Computed values

Q: What does HSE06 hybrid DFT give for a neutral Mg antisite on the Cr site in Mg₂Cr₃GaS₈ (magnesium chromium gallium sulfide) (space group R3̄m) (28-atom simulation cell, with respect to the elemental phases) (remark: not the ground state; doubtful: it includes the strain energy of another functional's geometry)?
A: The defect formation energy is 1.16 eV.